{"compound": "Ba3Nb2O9Sr", "space_group": "P6_3/mmc, hexagonal", "system": "free holes", "method": "HSE06 with spin–orbit coupling", "S (300 K, doping 1e+18 cm⁻³) [μV/K]": 642, "S (300 K, doping 1e+19 cm⁻³) [μV/K]": 444, "S (300 K, doping 1e+20 cm⁻³) [μV/K]": 247, "S (300 K, doping 1e+21 cm⁻³) [μV/K]": 72}
{"compound": "BiPd2O4", "space_group": "P-1", "method": "HSE06 with spin–orbit coupling", "intrinsic conductivity per relaxation time σ/τ at 300 K along the least conductive axis [×10¹⁸ per Ω m s]": 8.6e-05, "intrinsic conductivity per relaxation time σ/τ at 600 K along the least conductive axis [×10¹⁸ per Ω m s]": 0.022, "intrinsic conductivity per relaxation time σ/τ at 900 K along the least conductive axis [×10¹⁸ per Ω m s]": 0.14}
{"compound": "Ca3Ir4Si4", "space_group": "I-43m, cubic", "method": "PBEsol with spin–orbit coupling", "Tc with μ* = 0.10 [K]": 3.8, "Tc with μ* = 0.16 [K]": 1.5}
{"compound": "BaGeO3", "space_group": "P212121", "method": "DFT (r2SCAN)", "slope of Eg(T) at 300 K from lattice expansion alone [meV/K]": -0.14, "thermal-expansion term of the zero-point band-gap renormalisation [meV]": -20, "lattice-expansion term of the band-gap renormalisation at 300 K [meV]": -50}